Simulation summary

We ran r²SCAN on KNaAl2O(AsO4)2 (space group Pnma) (300 K) and found that its median vg (heat carriers, highest-κ direction) is 1.8 km s⁻¹ and its median lifetime of heat-carrying phonons along the direction of highest thermal conductivity is 0.60 ps. When Hg(NH2)Cl (space group Pmma) (300 K) is calculated with r2SCAN+rVV10, the median group velocity of heat-carrying phonons along the direction of lowest thermal conductivity is 1.1 km s⁻¹ and the median τph (heat carriers, lowest-κ direction) is 7.1 ps. When ABW-type RbAlSiO4 (300 K) is calculated with r²SCAN, the median vg (heat carriers, highest-κ direction) is 1.9 km s⁻¹. We ran r²SCAN on moganite-type AlPO4 (space group P2/c) (at 600 K) and found that its median group velocity of heat-carrying phonons along the direction of lowest thermal conductivity is 1.9 km s⁻¹ and its median τph (heat carriers, lowest-κ direction) is 5.4 ps. When BaAu2(SO4)4 (space group C2/m) (at 300 K) is calculated with r²SCAN, the median vg (heat carriers, highest-κ direction) is 1.7 km s⁻¹ and the median lifetime of heat-carrying phonons along the direction of highest thermal conductivity is 5.0 ps. When BaB12H12 (space group P31c) (300 K) is calculated with r²SCAN, the median speed of heat-carrying phonons is 2.2 km s⁻¹.